r²SCAN+rVV10 run on amorphous Si12Te80Se8 (remark: a learned potential made the glass) finished: density ρ = 5.18 g/cm3
r²SCAN+rVV10 run on Ge39Sb25Se15S21 glass (at.%) (remark: a learned potential made the glass) finished: density ρ = 4.786 g/cm3, Young modulus = 34.523 GPa, average coordination number = 3.047, average bond length = 2.529 Å, formation energy = -0.044 eV atom⁻¹